1. RaAg2BiSb in P4/nmm: r2SCAN+rVV10 modulus of elasticity in shear 21 GPa, Young's modulus E 56 GPa
2. GdPd2Al3 in P6/mmm, no. 191: DFT-r2SCAN modulus of elasticity in shear 69 GPa, Young's modulus E 174 GPa